orthorhombic CaSrBa₂ (Cmm2, No. 35) was studied in vdW-DF3-opt1, where its average DOS within approximately ±0.2 eV of the Fermi level equals 1.206 states/eV per atom.
Within GGA-PBEsol, Nb3Au (Pm-3n) is found to have an incompressibility of 202 GPa.
Within vdW-DF3-opt2, orthorhombic MoIrRuNb (Pmmm, No. 47) (lattice fixed to that of NbRuIrCo) is found to have an average DOS within approximately ±0.2 eV of the Fermi level of 0.915 states/eV per atom and an average Fermi velocity of 5.981 10⁵ m/s.
C49 TiSi2 (Cmcm) (+3% uniaxial strain along [001]) was studied in r²SCAN+D3(BJ)-ATM, where its average DOS within approximately ±0.2 eV of the Fermi level equals 0.251 states/eV per atom, its ΔE vs. the undeformed cell equals 10.98 meV atom⁻¹ and its stress along the uniaxial loading direction (positive for tension) equals 8.312 GPa.
Within r²SCAN+D3(BJ)-ATM, LuInV2O8 (I-4) (remark: doubtful) is found to have an electron effective mass m* of 1.53 mₑ.
Within HSE06+BSE, AlB3N4 (P-4m2) is found to have a refractive index at λ = 589 nm from the Bethe–Salpeter equation of 2.157.
Within HSE, tetragonal ZnRu₃V₂ (P4/mmm, No. 123) is found to have an incompressibility of 243 GPa.
Within DFT-LDA, trigonal PbSnSi (P3m1, No. 156) is found to have a formation energy per atom of 0.22 eV/atom.
tetragonal CuNaC₂ (P4/mmm, No. 123) was studied in SCAN, where its formation energy per atom equals 0.25 eV/atom.
monoclinic Pt₂CuNi₃ (C2/m, No. 12) was studied in HSE, where its formation energy per atom equals -0.24 eV/atom.
Within GGA-PBEsol, Cd3ZnS3Se (P3m1) is found to have a formation energy per atom of -0.64 eV/atom.
Within DFT-LDA, rhombohedral InSc₂Te (R3m, No. 160) is found to have a formation energy per atom of -0.69 eV/atom.